r2SCAN run on bcc Mo symmetric tilt Σ9 (114)/[1-10] GB with C solute, 1 solute atom per 0.84 nm² (remark: this method missed its lab check) finished: lowest segregation energy, referenced to an interstitial site in bulk Mo (negative values favour segregation) = -2.74 eV